{"compound": "Mg2H2O3", "space_group": "No. 164", "system": "-3% [11-20] uniaxial strain", "method": "PET-OMAD-S+D3(BJ) (machine-learned potential)", "V/N [Å^3/atom]": 8.0}